Simulation summary

We ran ωB97M-V//ωB97X-D3(BJ) on gaseous B(OiPr)2 (name: diisopropoxoboron) and found that its E(cation, optimized) − E(cation, neutral geometry) is -2.04 eV and its E(anion//anion) − E(anion//neutral) is -0.32 eV. When the gas-phase reaction Ru(C2H5)Cp(CO)2 + SiH(NH2)3 → RuHCp(CO)2 + Si(NH2)3(CH2CH3) (second reactant: a molecular model of a hydride on nitride; surface modeled: silicon nitride) is calculated with r²SCAN-D4//ωB97X-D3(BJ) (remark: not checked against measurements), the ΔrH(298 K) is -67.1 kJ mol⁻¹. When the reaction [C2H5S]* + Ru(EtCp)2 → EtCp* + [C2H5S]Ru(EtCp) (Ru(EtCp)2 = bis(ethylcyclopentadienyl)ruthenium) at a full inhibitor layer of ethanethiol (bound by EtSH → C2H5S* + ½ H2; 6.1 per nm²) on bare Cu(111) surface (1.48 nm² cell) is calculated with r²SCAN+rVV10 (remark: not checked against measurements; a surface atom is drawn up, over an unknown barrier), the reaction energy including product desorption, relative to the separated reactants is 4.39 eV. We ran RPA@PBEsol//r²SCAN+rVV10 on EtOH adsorbed on bare monoclinic HfO2(001) (coverage 0.95 per nm², intact) (remark: not checked against measurements; the surface is metastable, as it has a lower form; at best metastable, as a reacted form is lower in r2SCAN+rVV10) and found that its E_ads (negative for stable adsorption) is -1.70 eV. We ran r²SCAN-D4//ωB97X-D3(BJ) on the gas-phase dissociation Ta(NtBu)Br → TaBr + NtBu (remark: not checked against measurements; includes a large, rough spin-orbit shift; a ground state's spin is unsure) and found that its bond strength (BDE, 0 K) is 6.16 eV. We ran DD-PBE0 on HSE06 geometries on Si(Hf) in HfO4Si in I4_1/amd, tetragonal (charge +2, spin 1, about C1 symmetry, nucleus: Si with 4 O at 1.57 to 1.67 Å, 3.29 Å from the atom with the most spin) (remark: a lower, rearranged state exists; the isotropic part lacks core polarization) and found that its Si-29 contact hyperfine constant is 14.3 MHz and its ²⁹Si dipolar hyperfine coupling T (A∥ = a_iso + 2T) is 0.41 MHz. We ran HSE06 on r²SCAN geometries on an O atom (bonded to 1 In and 3 Zn; 2.62 Å from the defect) at an O vacancy holding two H (charge +2; as one H on metal and a hydroxyl; the missing O was bonded to 1 Ga and 3 Zn; nearest metals Ga at 1.7 Å, Zn at 2.1 Å, Zn at 2.2 Å, Zn at 2.7 Å and Ga at 3.0 Å) in non-crystalline In–Ga–Zn oxide with [In]:[Ga]:[Zn] = 1:3:2 (remark: such values missed their lab check; a learned potential made the glass; includes a lasting rearrangement of the glass) and found that its C_Q (e²qQ/h) of ¹⁷O is -2.48 MHz. We ran ωB97M-V//ωB97X-D3(BJ) on the gas-phase dissociative ionization e⁻ + SiCpF3 → SiCpF2 + F⁺ + 2 e⁻ (remark: not checked against measurements) and found that its thermochemical onset at 0 K is 24.42 eV. We ran RPBE//r²SCAN+rVV10 on the etch step (*Si)SiCl3 + Cl(g) → *Si• + SiCl4(g) (Cl• breaking the last Si-Si back bond; once the site has reacted with 2 HCl) on Si(100)-(2×1) slab fully H-capped at the dimers, one H per dimer atom (1.18 nm² cell) (remark: not checked against measurements; without the halogen atom's spin-orbit coupling) and found that its reaction energy at infinite separation of both reactants and products is -3.11 eV. We ran HSE06-D3(BJ)//r²SCAN+rVV10 with a ωB97M-V cluster correction on the etch step (*O)3Si(CH3) + HF(g) + HF(g) → (*O)3SiF + CH4(g) + HF(g) (HF replacing CH3, with a second HF as the proton's relay) on amorphous SiO2 functionalized with Si-CH3 at 4.1 groups per nm² (at the Si that starts bonded to O at 1.62, O at 1.64, O at 1.67 and C at 1.85 Å, whose 1.85 Å bond breaks, 1.45 nm² cell) (remark: not checked against measurements; one patch of a glass that a learned potential made; one site of one small amorphous model) and found that its energy of co-adsorption of both molecules prior to reaction (exothermic negative) is -0.83 eV. When Pca2₁ ZrO2 with 12.5% Ti on the cation sites (stress-free, one quasi-random Zr28Ti4O64 cell, uniform polarization reversal with the polar and spacer layers swapping roles) is calculated with DFT (LDA) (remark: not checked against measurements), the relative energy of the reversed state (initial state = 0, dopants not redistributed) is 0.5 meV per formula unit and the half the switched polarization along c is 57.2 μC cm⁻². When the gas-phase reaction SbMe2(NMe2) → SbMe2 + NMe2 is calculated with a collision-limit estimate on ωB97M(2)//PBE0-D3(BJ) (remark: not checked against measurements), the upper bound on log10(k∞/s⁻¹) at 200 °C is -6.1, the upper bound on log10(k∞/s⁻¹) at 300 °C is -1.7 and the upper bound on log10(k∞/s⁻¹) at 400 °C is 1.3.